PET-OMat-S (machine-learned potential) run on Fe₃PdNi₄ [#51], substitutional ruthenium impurity at the iron site (Ru_Fe) (site 3 of 3), 1 of 12 replaced finished: substitution energy = 0.7 eV